Relaxed structures from a DFT study of COOH adsorbed on Al-terminated Ni2Al3(10-11)

They can include metastable forms and reference structures, such as a clean host or a free molecule. Learned potentials proposed many of the starting structures, and made any amorphous part.

A slab (Al60CHNi30O2), relaxed in rev-vdW-DF2 with the first 50 atoms held:
94
Lattice="11.7163 0 0 -5.5533 10.3166 0 0 0 25" pbc="T T F"
Al 5.361 1.13 6
Al 1.908 3.193 6
Al -1.546 5.256 6
Al 6.716 7.32 6
Al 3.262 9.383 6
Al 2.685 0.572 6.107
Al 8.154 1.882 6.054
Al -0.769 2.635 6.107
Al 4.7 3.946 6.054
Al 7.493 4.698 6.107
Al 1.246 6.009 6.054
Al 4.039 6.762 6.107
Al -2.208 8.072 6.054
Al 0.585 8.825 6.107
Al 6.055 10.136 6.054
Ni 9.837 0.777 7.418
Ni 6.383 2.841 7.418
Ni 2.929 4.904 7.418
Ni -0.524 6.967 7.418
Ni -3.978 9.031 7.418
Ni 7.162 0.221 7.528
Ni 3.708 2.284 7.528
Ni 0.254 4.348 7.528
Ni -3.2 6.411 7.528
Ni 5.063 8.474 7.528
Al 2.598 0.427 8.839
Al -0.856 2.49 8.839
Al 7.407 4.553 8.839
Al 3.953 6.617 8.839
Al 0.499 8.68 8.839
Al 5.391 1.179 8.892
Al 8.184 1.932 8.946
Al 1.937 3.243 8.892
Al 4.73 3.995 8.946
Al -1.517 5.306 8.892
Al 1.276 6.059 8.946
Al 6.746 7.369 8.892
Al -2.178 8.122 8.946
Al 3.292 9.433 8.892
Al 6.085 10.185 8.946
Ni 7.074 0.074 10.257
Ni 3.62 2.138 10.257
Ni 0.166 4.201 10.257
Ni -3.287 6.264 10.257
Ni 4.975 8.328 10.257
Ni 0.945 1.582 10.366
Ni 9.207 3.645 10.366
Ni 5.753 5.708 10.366
Ni 2.299 7.771 10.366
Ni -1.155 9.835 10.366
Al 8.101 1.808 11.643
Al 1.211 5.926 11.64
Al -2.26 7.984 11.649
Al 6 10.063 11.637
Al 2.616 0.463 11.726
Al 5.43 1.218 11.738
Al -0.852 2.51 11.714
Al 4.638 3.847 11.675
Al 7.435 4.587 11.739
Al 3.961 6.63 11.709
Al 6.758 7.424 11.745
Al 0.511 8.694 11.703
Al 1.954 3.289 11.769
Al -1.476 5.344 11.764
Al 3.313 9.476 11.774
Ni 0.835 1.391 13.211
Ni 6.397 2.935 13.222
Ni 9.088 3.462 13.245
Ni 5.665 5.518 13.163
Ni 2.182 7.583 13.216
Ni -1.271 9.651 13.19
Ni 9.879 0.873 13.285
Ni 3.007 4.975 13.306
Ni -0.465 7.054 13.268
Ni -3.933 9.105 13.25
Al 5.266 1.173 14.407
Al 7.929 1.598 14.396
Al -0.683 2.756 14.45
Al 1.059 5.665 14.392
Al 4.112 6.853 14.433
Al 6.746 7.266 14.423
Al -2.354 7.826 14.444
Al 0.626 8.941 14.442
Al 5.873 9.824 14.398
Al 2.688 0.566 14.509
Al 2.005 3.121 14.462
Al -1.604 5.272 14.459
Al 3.239 9.374 14.481
Al 4.635 3.819 14.633
Al 7.486 4.664 14.617
O 5.298 4.123 16.407
C 6.553 4.382 16.427
O 7.102 4.487 17.635
H 6.402 4.331 18.312

A slab (Al60CHNi30O2), relaxed in rev-vdW-DF2 with the first 50 atoms held:
94
Lattice="11.7163 0 0 -5.5533 10.3166 0 0 0 25" pbc="T T F"
Al 5.361 1.13 6
Al 1.908 3.193 6
Al -1.546 5.256 6
Al 6.716 7.32 6
Al 3.262 9.383 6
Al 2.685 0.572 6.107
Al 8.154 1.882 6.054
Al -0.769 2.635 6.107
Al 4.7 3.946 6.054
Al 7.493 4.698 6.107
Al 1.246 6.009 6.054
Al 4.039 6.762 6.107
Al -2.208 8.072 6.054
Al 0.585 8.825 6.107
Al 6.055 10.136 6.054
Ni 9.837 0.777 7.418
Ni 6.383 2.841 7.418
Ni 2.929 4.904 7.418
Ni -0.524 6.967 7.418
Ni -3.978 9.031 7.418
Ni 7.162 0.221 7.528
Ni 3.708 2.284 7.528
Ni 0.254 4.348 7.528
Ni -3.2 6.411 7.528
Ni 5.063 8.474 7.528
Al 2.598 0.427 8.839
Al -0.856 2.49 8.839
Al 7.407 4.553 8.839
Al 3.953 6.617 8.839
Al 0.499 8.68 8.839
Al 5.391 1.179 8.892
Al 8.184 1.932 8.946
Al 1.937 3.243 8.892
Al 4.73 3.995 8.946
Al -1.517 5.306 8.892
Al 1.276 6.059 8.946
Al 6.746 7.369 8.892
Al -2.178 8.122 8.946
Al 3.292 9.433 8.892
Al 6.085 10.185 8.946
Ni 7.074 0.074 10.257
Ni 3.62 2.138 10.257
Ni 0.166 4.201 10.257
Ni -3.287 6.264 10.257
Ni 4.975 8.328 10.257
Ni 0.945 1.582 10.366
Ni 9.207 3.645 10.366
Ni 5.753 5.708 10.366
Ni 2.299 7.771 10.366
Ni -1.155 9.835 10.366
Al 4.651 3.87 11.648
Al 1.183 5.916 11.624
Al -2.265 7.987 11.632
Al 2.619 0.452 11.693
Al 8.112 1.784 11.652
Al -0.853 2.497 11.71
Al 7.417 4.577 11.72
Al 3.97 6.647 11.718
Al 0.507 8.704 11.698
Al 6.005 10.032 11.687
Al 5.42 1.226 11.756
Al 1.958 3.279 11.764
Al -1.501 5.342 11.757
Al 6.763 7.407 11.808
Al 3.321 9.462 11.783
Ni 2.159 7.569 13.144
Ni 0.86 1.43 13.168
Ni 9.092 3.464 13.182
Ni -0.511 7.044 13.244
Ni -3.898 9.137 13.206
Ni -1.233 9.661 13.159
Ni 9.907 0.824 13.307
Ni 6.443 2.909 13.27
Ni 2.958 4.957 13.263
Ni 5.627 5.552 13.257
Al 2.754 0.627 14.45
Al 4.537 3.634 14.419
Al 1.041 5.725 14.393
Al -2.354 7.885 14.429
Al 5.41 1.067 14.453
Al 8.05 1.649 14.46
Al -0.736 2.722 14.462
Al 1.89 3.165 14.486
Al 7.5 4.721 14.5
Al -1.617 5.268 14.452
Al 3.966 6.71 14.476
Al 0.605 8.819 14.473
Al 3.205 9.363 14.488
Al 6.781 7.304 14.551
Al 6.064 10.058 14.57
O 4.166 8.166 15.581
C 5.651 8.488 15.8
O 5.934 8.39 17.157
H 5.58 9.169 17.628

A slab (Al60CHNi30O2), relaxed in rev-vdW-DF2 with the first 50 atoms held:
94
Lattice="11.7163 0 0 -5.5533 10.3166 0 0 0 25" pbc="T T F"
Al 5.361 1.13 6
Al 1.908 3.193 6
Al -1.546 5.256 6
Al 6.716 7.32 6
Al 3.262 9.383 6
Al 2.685 0.572 6.107
Al 8.154 1.882 6.054
Al -0.769 2.635 6.107
Al 4.7 3.946 6.054
Al 7.493 4.698 6.107
Al 1.246 6.009 6.054
Al 4.039 6.762 6.107
Al -2.208 8.072 6.054
Al 0.585 8.825 6.107
Al 6.055 10.136 6.054
Ni 9.837 0.777 7.418
Ni 6.383 2.841 7.418
Ni 2.929 4.904 7.418
Ni -0.524 6.967 7.418
Ni -3.978 9.031 7.418
Ni 7.162 0.221 7.528
Ni 3.708 2.284 7.528
Ni 0.254 4.348 7.528
Ni -3.2 6.411 7.528
Ni 5.063 8.474 7.528
Al 2.598 0.427 8.839
Al -0.856 2.49 8.839
Al 7.407 4.553 8.839
Al 3.953 6.617 8.839
Al 0.499 8.68 8.839
Al 5.391 1.179 8.892
Al 8.184 1.932 8.946
Al 1.937 3.243 8.892
Al 4.73 3.995 8.946
Al -1.517 5.306 8.892
Al 1.276 6.059 8.946
Al 6.746 7.369 8.892
Al -2.178 8.122 8.946
Al 3.292 9.433 8.892
Al 6.085 10.185 8.946
Ni 7.074 0.074 10.257
Ni 3.62 2.138 10.257
Ni 0.166 4.201 10.257
Ni -3.287 6.264 10.257
Ni 4.975 8.328 10.257
Ni 0.945 1.582 10.366
Ni 9.207 3.645 10.366
Ni 5.753 5.708 10.366
Ni 2.299 7.771 10.366
Ni -1.155 9.835 10.366
Al 8.099 1.787 11.621
Al 4.649 3.858 11.632
Al -2.249 7.98 11.647
Al 6.006 10.064 11.642
Al 2.61 0.461 11.727
Al 7.415 4.574 11.697
Al 1.193 5.914 11.657
Al 3.975 6.643 11.693
Al 0.5 8.691 11.716
Al 5.411 1.214 11.757
Al -0.825 2.538 11.756
Al 1.961 3.289 11.778
Al -1.497 5.33 11.817
Al 6.776 7.418 11.754
Al 3.315 9.466 11.759
Ni 9.07 3.436 13.143
Ni 9.854 0.817 13.244
Ni 6.396 2.917 13.245
Ni 3.017 5.006 13.206
Ni 5.674 5.535 13.164
Ni 2.206 7.608 13.176
Ni -1.273 9.66 13.189
Ni 0.82 1.425 13.259
Ni -0.459 7.015 13.314
Ni -3.922 9.108 13.262
Al 7.952 1.601 14.392
Al 4.555 3.757 14.435
Al 4.108 6.821 14.448
Al 6.755 7.269 14.449
Al -2.33 7.837 14.444
Al 5.88 9.822 14.408
Al 2.678 0.596 14.52
Al 5.286 1.144 14.455
Al 1.951 3.186 14.5
Al 7.517 4.696 14.464
Al 1.209 5.864 14.478
Al 0.607 8.902 14.473
Al 3.236 9.352 14.48
Al -0.893 2.507 14.562
Al -1.622 5.232 14.555
O 0.974 4.393 15.566
C -0.503 4.039 15.807
O -0.72 3.903 17.172
H -0.833 4.783 17.581

A slab (Al60CHNi30O2), relaxed in rev-vdW-DF2 with the first 50 atoms held:
94
Lattice="11.7163 0 0 -5.5533 10.3166 0 0 0 25" pbc="T T F"
Al 5.361 1.13 6
Al 1.908 3.193 6
Al -1.546 5.256 6
Al 6.716 7.32 6
Al 3.262 9.383 6
Al 2.685 0.572 6.107
Al 8.154 1.882 6.054
Al -0.769 2.635 6.107
Al 4.7 3.946 6.054
Al 7.493 4.698 6.107
Al 1.246 6.009 6.054
Al 4.039 6.762 6.107
Al -2.208 8.072 6.054
Al 0.585 8.825 6.107
Al 6.055 10.136 6.054
Ni 9.837 0.777 7.418
Ni 6.383 2.841 7.418
Ni 2.929 4.904 7.418
Ni -0.524 6.967 7.418
Ni -3.978 9.031 7.418
Ni 7.162 0.221 7.528
Ni 3.708 2.284 7.528
Ni 0.254 4.348 7.528
Ni -3.2 6.411 7.528
Ni 5.063 8.474 7.528
Al 2.598 0.427 8.839
Al -0.856 2.49 8.839
Al 7.407 4.553 8.839
Al 3.953 6.617 8.839
Al 0.499 8.68 8.839
Al 5.391 1.179 8.892
Al 8.184 1.932 8.946
Al 1.937 3.243 8.892
Al 4.73 3.995 8.946
Al -1.517 5.306 8.892
Al 1.276 6.059 8.946
Al 6.746 7.369 8.892
Al -2.178 8.122 8.946
Al 3.292 9.433 8.892
Al 6.085 10.185 8.946
Ni 7.074 0.074 10.257
Ni 3.62 2.138 10.257
Ni 0.166 4.201 10.257
Ni -3.287 6.264 10.257
Ni 4.975 8.328 10.257
Ni 0.945 1.582 10.366
Ni 9.207 3.645 10.366
Ni 5.753 5.708 10.366
Ni 2.299 7.771 10.366
Ni -1.155 9.835 10.366
Al 8.103 1.804 11.622
Al 4.646 3.86 11.635
Al 1.198 5.926 11.639
Al 6.008 10.05 11.643
Al 2.611 0.445 11.722
Al -0.842 2.513 11.695
Al 7.421 4.575 11.707
Al 3.963 6.65 11.729
Al -2.262 7.985 11.652
Al 0.518 8.693 11.715
Al 3.308 9.488 11.75
Al 5.413 1.213 11.762
Al 1.954 3.277 11.766
Al -1.49 5.345 11.769
Al 6.767 7.41 11.79
Ni 9.889 0.886 13.217
Ni 0.831 1.388 13.207
Ni 6.432 2.898 13.24
Ni 9.085 3.458 13.191
Ni 5.64 5.551 13.178
Ni -1.249 9.652 13.186
Ni 2.968 4.959 13.254
Ni -0.48 7.047 13.267
Ni 2.191 7.552 13.258
Ni -3.933 9.097 13.293
Al 7.979 1.556 14.382
Al -0.72 2.737 14.434
Al 4.566 3.687 14.402
Al 1.037 5.665 14.397
Al -2.333 7.846 14.446
Al 3.306 9.341 14.431
Al 5.868 9.859 14.406
Al 2.712 0.596 14.485
Al 5.332 1.112 14.468
Al 1.928 3.136 14.467
Al 7.483 4.705 14.463
Al -1.623 5.26 14.473
Al 0.646 8.903 14.469
Al 4.013 6.688 14.553
Al 6.764 7.276 14.574
O 4.585 6.696 16.364
C 5.803 7.128 16.381
O 6.289 7.419 17.586
H 5.58 7.267 18.254
